{"compound": "BeCd2S2Se", "space_group": "#44", "method": "PET-MAD-S 1.6 (machine-learned potential)", "V/N [Å³/atom]": 22}
{"compound": "CuAl2BiSe2", "space_group": "#119", "method": "TASK", "hole effective mass (harmonic mean over directions) [m_e]": 0.328}